Calculated properties

When vacancy-mediated migration of K in hexagonal Re (P6_3/mmc, no. 194) (occupying the Re lattice site, associated with a missing Re atom) is calculated with RPBE on r²SCAN geometries (remark: the same calculation in r2SCAN missed its lab check on differences between solutes; may not be converged with the cell's size), the activation energy for diffusion including vacancy formation, thermal equilibrium vacancies is 3.56 eV and the activation energy of diffusion at a fixed vacancy concentration is 0.43 eV.
When intact adsorbed MoO2Cl2 on bare InP(110) (coverage 0.68 per nm²) is calculated with r²SCAN on r²SCAN+rVV10 geometries, the vacuum level with the adsorbate relative to that of the adsorbate-free surface is 0.44 eV.
We ran r²SCAN on interstitial nitrogen at the (101) twin boundary in NiSi (MnP structure type) (most stable solute configuration, Γ = 1/1.01 atoms/nm²) and found that its atomic volume of the N solute (Voronoi) is 10.7 Å3.
When a free-standing ZrO2 slab (parent phase: polar orthorhombic Pca21, orientation: (100), cation layers: 6) (polar axis along c, 1×2 supercell, clean surfaces, 1 Mg substituting for Zr in the outermost cation layer, 1 O vacancy, both per 51 Å² supercell) is calculated with r²SCAN on r²SCAN+rVV10 geometries (remark: not checked against measurements; the doped film is only metastable), the solution energy of magnesium for host + rock-salt MgO → Mg-doped host + monoclinic ZrO2 is 0.323 eV per Mg and the vacuum-level offset of the doped film minus that of the undoped film (dopant-side face relative to the opposite face) is -0.01 eV.
We ran vdW-DF2 on cyclopentadienyltris(dimethylamino)zirconium adsorbed on the pristine Ru(0001) surface (undissociated, 0.99 molecules/nm²) (remark: the same calculation in r2SCAN+rVV10 missed its lab check; partly dissociated, with a bond stretched by over 18%) and found that its binding energy to the surface (negative if bound) is -1.05 eV.
We ran r²SCAN+rVV10 on a freestanding Hf0.5Zr0.5O2 membrane with (-111) faces and 6 cation layers, derived from the monoclinic P21/c polymorph (alternating Hf/Zr cation planes, unpassivated, 2 In_Hf + 1 V_O per 44 Å² surface cell, dopants in the top cation layer) (remark: not checked against measurements) and found that its incorporation energy per In dopant from C-type In2O3, with monoclinic HfO2 as by-product is 0.091 eV per In and its vacuum-level offset of the doped film minus that of the undoped film (dopant-side face relative to the opposite face) is -0.57 eV.
We ran ωB97M-V/SMD//B3LYP-D4 on the aqueous cleavage of the Si-Ge bond of SiH3-GeH3 (a cluster model of SiGe) by HF2⁻ with NH4⁺ (3 further explicit waters, etchant at 1 mol/L, its parts already together, associative path) (remark: this method missed its lab check) and found that its Gibbs free energy of the reactant complex relative to the separated reactants at 25 °C is 28.3 kJ mol⁻¹, its Gibbs free energy of the first transition state (Si-F bond formation and 2 H transfers) relative to the separated reactants at 25 °C is 73.2 kJ mol⁻¹, its Gibbs energy change from the separated reactants to the first intermediate (adduct) at 25 °C is 61.0 kJ mol⁻¹, its Gibbs free energy of the second intermediate (bond cleaved, new group on the central atom) relative to the separated reactants at 25 °C is 72.8 kJ mol⁻¹, its G(TS3, H transfer) − G(isolated reactants) at 25 °C is 77.3 kJ mol⁻¹ and its G(product complex) − G(separated reactants) at 25 °C is -62.3 kJ mol⁻¹.
When the aqueous oxidation of the Ge-Ge bond of Ge(GeH3)3-GeH3 (a cluster model of germanium) by H2SO5 (3 further explicit waters, etchant at 1 mol/L, its parts already together, one-step oxidation) is calculated with r²SCAN-D4/SMD//B3LYP-D4 (remark: this method missed its lab check; another saddle is lower in this method; ωB97M-V's barriers for Ge and SiGe are far above those from measured etch rates), the Gibbs free energy barrier at 25 °C (largest rise from the reactants or any preceding minimum) is 95.8 kJ mol⁻¹ and the log10(k_Eyring/s⁻¹) per bond at 25 °C with 1 mol/L pre-associated etchant is -4.0.
When the surface dissociation step CH3N(CH2)CHCH* + * → CH3N(CH)CHCH* + H* on Co/Si-terminated CoSi2(110) is calculated with rev-vdW-DF2, the r(C···H) of the scissile bond in the transition structure is 1.63 Å, the absolute value of the transition-state imaginary frequency, frozen slab is 738 cm-1, the net charge on the adsorbate at the saddle point (Bader partitioning) is -1.27 e and the ΔE_ZPE‡ for the forward reaction is -0.12 eV.
When a free-standing 0.56 nm diameter [110] nanowire of Al3Hf (I4/mmm) (D022 structure, 8 atoms per repeat, as Al6Hf2) is calculated with RPBE on rescaled r²SCAN geometries (remark: partly reconstructed from the ideal cut; functionals differ widely on its moments), the highest atom-resolved magnetic moment is 0.26 μB, the lowest site magnetic moment (largest moment taken as positive) is 0.00 μB and the signed sum of atomic magnetic moments in the 8-atom cell is 0.60 μB.
We ran optB88-vdW//rev-vdW-DF2 on the surface dissociation step CH3N* + * → CH3* + N* on Si/Ti-terminated Ti5Si3(0001) (remark: not checked against measurements; the program warned about an electronic state; an adsorbed atom has sunk below the surface) and found that its reaction energy at infinite separation of the adsorbed species is -2.91 eV.
We ran GGA-PBEsol on polar orthorhombic (Pca21) ZrO2 with Ga on 6.25% of the cation sites and compensating vacancies on 1.56% of the O sites ((001) film at -1% biaxial strain, one quasi-random Zr30Ga2O63 cell, uniform polarization reversal with oxygen crossing the cation planes, through Pbcm) (remark: the same calculation in r2SCAN+rVV10 missed its lab check; real films switch at far lower fields) and found that its intrinsic switching field from the maximum slope of the energy path, forward is 14.6 MV/cm and its intrinsic coercive field from the maximum slope of the switching path, backward is 12.1 MV/cm.
When an In atom (bonded to 6 O at 2.10 to 2.54 Å) in amorphous multicomponent oxide with In, Ga and Zn cations in a mole ratio of 1:1:2 (undefected host, quenched structure no. 7) is calculated with HSE06 on r²SCAN geometries (remark: such values missed their lab check, which had only other elements; a learned potential made the glass), the QCC C_Q for In-115 is -259 MHz.
We ran r²SCAN on S diffusing interstitially in hexagonal WC (P-6m2, no. 187) (ground state S on an C site with that C atom ejected, highest saddle for diffusion in the (001) plane, S coordinated by 3 C and 2 W) (remark: rough, from a coarse k-mesh) and found that its relaxation volume is 14.0 Å3.
We ran ωB97X-D3(BJ) on the gas-phase silylation reaction RhCl3 + SiHCl3 → Rh(SiCl3)Cl2 + HCl (remark: a ground state's spin is unsure) and found that its distance between the newly bonded Rh and Si atoms in the first product is 2.22 Å, its MBO(Rh–Si) for the new bond in the first product is 1.08 and its q_Rh (Hirshfeld, product 1) is 0.35 e.
When a substitutional Si impurity at the Al site adjacent to a substitutional Zr impurity at the Al site in wurtzite AlN (P6_3mc, no. 186) (charge 0, spin 1, about C1 symmetry, nucleus: Al with 4 N at 1.83 to 1.90 Å, 3.21 Å from the atom with the most spin) is calculated with HSE06 (remark: the isotropic part lacks core polarization), the smallest-magnitude principal value of the ²⁷Al hyperfine tensor is 12.8 MHz, the intermediate-magnitude principal value of the ²⁷Al hyperfine tensor is 13.9 MHz and the largest-magnitude principal value of the ²⁷Al hyperfine tensor is 15.6 MHz.
When the removal of one surface atom as GeCl(g) on Ge(100)-(2×1):H (one H on each dimer atom) with 4.7 H per nm² replaced by Cl (A = 1.28 nm² per surface cell) is calculated with RPBE//r²SCAN+rVV10 (remark: not checked against measurements; an upper bound), the energy cost of removal at the easiest site found, with any ligands abstracted from the surface is 3.35 eV.
When the reactant complex of the gas-phase protolysis Pt(OH)F5 + H2O → Pt(OH)2F4 + HF (triplet) is calculated with PBE0-D3(BJ)//ωB97X-D3(BJ) (remark: not checked against measurements; strong spin-orbit coupling is left out), the H_rel (298 K, separated reactants as zero) is -43.2 kJ mol⁻¹.
We ran r²SCAN on a Ga atom (bonded to 5 O; 3.15 Å from the defect) at interstitial H (charge -1; as H on metal; nearest metals Ga at 1.7 Å, In at 1.9 Å, Ga at 3.1 Å, Ga at 3.2 Å and In at 3.2 Å) in a-In-Ga-O (cation ratio In:Ga = 1:2) (remark: not checked against measurements; a learned potential made the glass; usually not the lowest form at this charge; includes a lasting rearrangement of the glass; without the cell's charged background, about 0.2 eV higher per unit of positive charge; with the core hole its sign may differ) and found that its initial-state ΔBE(Ga 1s) vs. the Ga mean in the defect-free film is -0.25 eV and its initial-state Ga 1s core-level shift (CLS) from the same atom's binding energy in the pristine structure is -0.05 eV.
We ran rev-vdW-DF2 on NH3* + O* -> NH2* + OH* on Hf/N-terminated HfN (100) (remark: not checked against measurements) and found that its reaction energy at infinite separation of the adsorbed species is -0.64 eV.
When an O atom (bonded to 4 In; 3.38 Å from the defect) at interstitial H (charge -1; as a hydroxyl; nearest metals In at 2.4 Å, Zn at 2.5 Å, Zn at 2.5 Å, In at 2.6 Å and Zn at 3.4 Å) in a-In-Zn-O (cation ratio In:Zn = 1:2) is calculated with LAK on r²SCAN geometries (remark: such values missed their lab check; a learned potential made the glass; it may ionize in a larger cell; metals trap two of the electrons, and in HSE06 such forms are almost never as stable as charge +1), the oxygen-17 quadrupolar coupling C_Q is 1.71 MHz.
When an O atom (bonded to 2 Ga and 1 Zn; 3.68 Å from the defect) at an O vacancy (charge 0; the missing O was bonded to 1 In, 1 Ga and 1 Zn; nearest metals Ga at 1.6 Å, Zn at 1.8 Å, In at 2.5 Å, Zn at 3.2 Å and Ga at 3.3 Å) in amorphous multicomponent oxide with In, Ga and Zn cations in a mole ratio of 1:2:1 is calculated with LAK on r²SCAN geometries (remark: such values missed their lab check; a learned potential made the glass), the oxygen-17 quadrupolar coupling C_Q is 5.29 MHz.
When a single In adatom at an A step (with a square microfacet) of Ag(111) is calculated with transition-state theory on r²SCAN+rVV10 (remark: this method missed its lab check on barriers; the prefactor is assumed, and may be tenfold off), the exchange rate per path for step descent at 25 °C is 4.5e+08 s⁻¹, the exchange rate per path for step descent at 100 °C is 2.1e+09 s⁻¹, the exchange rate per path for step descent at 250 °C is 1.2e+10 s⁻¹ and the exchange rate per path for step descent at 400 °C is 3.1e+10 s⁻¹.
We ran r²SCAN+rVV10 on GaN, layered hexagonal, buckling suppressed by constraint, cation-site dopants Mg (25%) and W (8.33%) (zero stress, one Ga32Mg12W4N48 special quasirandom structure (SQS)) (remark: not checked against measurements) and found that its a-axis lattice constant is 3.401 Å and its lattice parameter c is 4.558 Å.